Computed values

[r2SCAN] orthorhombic ordered Ba₀.₅Sr₀.₅ [Cmmm]: volume-normalised absorption cross-section of a small spherical particle in water over 400–700 nm = 60 μm²/μm³, volume-normalised absorption cross-section of a small spherical particle in water over 700–1350 nm = 10 μm²/μm³
[r²SCAN+U] quadruple perovskite Cu₃CdFe₄O₁₂: volume-normalised absorption cross-section of a small spherical particle in water over 400–700 nm = 14 μm²/μm³, volume-normalised absorption cross-section of a small spherical particle in water over 700–1350 nm = 7.1 μm²/μm³
[r2SCAN] tetragonal SrRuPdSn₂ [P4/nmm]: volume-normalised absorption cross-section of a small spherical particle in water over 400–700 nm = 26 μm²/μm³, volume-normalised absorption cross-section of a small spherical particle in water over 700–1350 nm = 5.7 μm²/μm³
[r2SCAN] tetragonal Mg₂Pd₄Cu₂B [I4/mmm]: volume-normalised absorption cross-section of a small spherical particle in water over 400–700 nm = 22 μm²/μm³, volume-normalised absorption cross-section of a small spherical particle in water over 700–1350 nm = 5.5 μm²/μm³
[r2SCAN] hexagonal Mn₄AuAlC₂ [P6̄m2]: volume-normalised absorption cross-section of a small spherical particle in water over 400–700 nm = 14 μm²/μm³, volume-normalised absorption cross-section of a small spherical particle in water over 700–1350 nm = 4.4 μm²/μm³
[r2SCAN] orthorhombic Sc₆Pd₅In [Immm]: volume-normalised absorption cross-section of a small spherical particle in water over 400–700 nm = 27 μm²/μm³, volume-normalised absorption cross-section of a small spherical particle in water over 700–1350 nm = 8.2 μm²/μm³
[r2SCAN] hexagonal ZrNi₂Zn [P6₃/mmc]: volume-normalised absorption cross-section of a small spherical particle in water over 400–700 nm = 17 μm²/μm³, volume-normalised absorption cross-section of a small spherical particle in water over 700–1350 nm = 5.7 μm²/μm³
[r2SCAN] tetragonal ordered Ta₂Ge₀.₅Si₀.₅ [P4/mcc]: volume-normalised absorption cross-section of a small spherical particle in water over 400–700 nm = 11 μm²/μm³, volume-normalised absorption cross-section of a small spherical particle in water over 700–1350 nm = 5.3 μm²/μm³